Simulation summary

Rb3SbF6 (No. 146), zinc-for-antimony substitution (Zn_Sb), sublattice concentration 1/4; vdW-DF2 (remark: doubtful: it includes the strain energy of another functional's geometry); energy of substitution 1.1 eV
RbTlBr3 (No. 148), tin-for-thallium substitution (Sn_Tl) (site 1 of 2), sublattice concentration 1/6; DFT-LDA (remark: doubtful: it includes the strain energy of another functional's geometry); energy of substitution -0.5 eV
Hf2Ti2SnS10, arsenic-for-sulfur substitution (As_S) (next to 1 Sn and 2 Ti) in a sheet, sublattice concentration 1/30; WC (remark: doubtful: it includes the strain energy of another functional's geometry); energy of substitution 2.2 eV
B20 PtAl (No. 198), germanium-for-aluminum substitution (Ge_Al), sublattice concentration 1/16; rVV10 (remark: doubtful: it includes the strain energy of another functional's geometry); energy of substitution 1.6 eV
Cd3SnSe4 (No. 121), gallium-for-tin substitution (Ga_Sn), sublattice concentration 1/4; SevenNet-l3i5 (machine-learned potential); energy of substitution -0.5 eV
chalcopyrite ZnSnAs2, molybdenum-for-tin substitution (Mo_Sn), sublattice concentration 1/8; DFT-LDA (remark: doubtful: it includes the strain energy of another functional's geometry); energy of substitution 2.2 eV
HfZr4TiN6 (No. 99), carbon-for-nitrogen substitution (C_N) (site 6 of 6), sublattice concentration 1/24; r²SCAN+SOC (remark: doubtful: it includes the strain energy of another functional's geometry); energy of substitution 1.4 eV
orthorhombic Ba2SiO4, antimony-for-silicon substitution (Sb_Si), sublattice concentration 1/4; hybrid DFT (HSE06) (remark: doubtful: it includes the strain energy of another functional's geometry); energy of substitution 7.1 eV